First-principles data

At the LDA level, Ti₃C₂N (P-3m1) shows a density of states within about 0.2 eV of the Fermi level of 0.237 states/eV per atom.
At the HSE06 level, HfMo₃Ga₂C₂ (P3m1) shows a density of states within about 0.2 eV of the Fermi level of 0.330 states/eV per atom.
According to rVV10, P₂SSe₂ (R-3m) (at the lattice parameters of As₂SSe₂) has a density of states within about 0.2 eV of the Fermi level of 0.099 states/eV per atom.
At the PBEsol level, ZrTi₂Si₆ (C222) shows a density of states within about 0.2 eV of the Fermi level of 0.428 states/eV per atom, a shear modulus (Hill average) of 111.9 GPa, a Young's modulus (Hill average) of 268.2 GPa, a Poisson's ratio (Hill average) of 0.198, a longitudinal speed of sound in a polycrystal of 8.162 km/s and a transverse speed of sound in a polycrystal of 5.007 km/s.
At the PBEsol level, Sr₂Al₃Ge (P-6m2) shows a density of states within about 0.2 eV of the Fermi level of 0.507 states/eV per atom, a Drude plasma energy (mean over directions) of 3.614 eV, a Drude plasma energy (in the basal plane) of 4.284 eV, a Drude plasma energy (along c) of 1.569 eV, a resistivity times mean free path, ρλ (mean over directions) of 20.59 10⁻¹⁶ Ω m² and a resistivity times mean free path, ρλ (in the basal plane) of 14.79 10⁻¹⁶ Ω m².
At the PBEsol level, ordered ScAl₀.₅In₀.₅ (Fm-3m) shows a density of states within about 0.2 eV of the Fermi level of 0.499 states/eV per atom, a mean Fermi velocity of 2.788 10⁵ m/s, a shear modulus (Hill average) of 29.33 GPa, a Young's modulus (Hill average) of 78.18 GPa, an elastic constant C11 of 84.33 GPa and an elastic constant C12 of 74.62 GPa.
According to LDA (VWN), Pt₃GeSi₂ (C222) has a density of states within about 0.2 eV of the Fermi level of 0.404 states/eV per atom.
According to HSE06, Sr₂Zn₃Al (Cm) has a density of states within about 0.2 eV of the Fermi level of 0.420 states/eV per atom.
At the r2SCAN+SOC level, ScZrN (P-6m2) ((11-20) plane strained biaxially by +0.75%) shows a density of states within about 0.2 eV of the Fermi level of 0.337 states/eV per atom, an energy relative to the unstrained cell of 1.508 meV/atom and a mean in-plane stress, positive in tension of 2.005 GPa.
According to MGGAC, Hf₂SnSe₄Te₂ (P3m1) has a density of states within about 0.2 eV of the Fermi level of 0.114 states/eV per atom.
According to HSE06, TiIr3 (Pm-3m) (on the lattice of TiNi3) has a density of states within about 0.2 eV of the Fermi level of 0.371 states/eV per atom and a mean Fermi velocity of 7.634 10⁵ m/s.
According to PBEsol, HfTi₂In (P4/mmm) has a density of states within about 0.2 eV of the Fermi level of 0.977 states/eV per atom, a shear modulus (Hill average) of 63.01 GPa, a Young's modulus (Hill average) of 159.8 GPa, an elastic constant C11 of 172.6 GPa, an elastic constant C12 of 91.06 GPa and an elastic constant C13 of 87.09 GPa.